Simulation summary

formula & space group & method & bulk modulus B$_{0}$ [GPa] \\
\hline
AsBa$_{4}$BrCl$_{4}$ & Cm & PET-OMat-S (machine-learned potential) & 19 \\
Fe6Co4NiPt & C2/m & PET-OMat-S (machine-learned potential) & 170 \\
Mg$_{6}$Te$_{8}$Zr & Fm$\bar{3}$m & PBEsol & 43 \\
AgHg$_{2}$InSe$_{3}$Te & Cm & PET-MAD-S 1.6 (machine-learned potential) & 42 \\
PtCu5 & P-62m & EAM (force field) & 144 \\
HfMgSc & P4/nmm & MACE-MPA-0 (machine-learned potential) & 53 \\
Sr2Li2MgO2Se2 & I4/mmm & MACE-MPA-0+D3(BJ) (machine-learned potential) & 66 \\
BrCl$_{2}$F$_{6}$K$_{3}$ & C2/m & PET-MAD-S 1.6 (machine-learned potential) & 17 \\
LiScAuIn & F-43m & PBEsol & 93 \\
Ta3W2Ti & P3m1 & PBEsol & 226 \\
trigold nitride & Pm$\bar{3}$m & rev-vdW-DF2 & 107 \\
Ge$_{2}$MoSi$_{4}$Ti$_{2}$ & C222 & MACE-MPA-0 (machine-learned potential) & 171 \\
SrNiTeO6 & P312 & PBEsol & 107 \\
AgBr$_{2}$Cl$_{4}$Fr$_{2}$Sb & I4/mmm & PET-MAD-S 1.6 (machine-learned potential) & 29 \\
Br$_{6}$CsIrKRb & F$\bar{4}$3m & PBEsol & 18 \\
InOSr$_{3}$ & Pm$\bar{3}$m & AM05 & 41 \\
TiTaNb2W4 & C2/m & PBEsol & 242 \\
LaLuPt$_{2}$ & Amm2 & PBEsol & 106 \\
BIn$_{3}$N$_{4}$ & P$\bar{4}$3m & MACE-MPA-0 (machine-learned potential) & 163 \\
GaIn$_{2}$Na$_{3}$O$_{6}$ & C2/m & PBEsol & 102 \\
Cd$_{2}$Fe$_{3}$Si & R$\bar{3}$m & HSE06 & 100 \\
Al$_{3}$GaInSb$_{5}$ & Imm2 & PBEsol & 51 \\
YAgZrS4 & Imma & PET-OMAD-S+D3(BJ) (machine-learned potential) & 77 \\
AlBaGeSr & Amm2 & PBEsol & 30 \\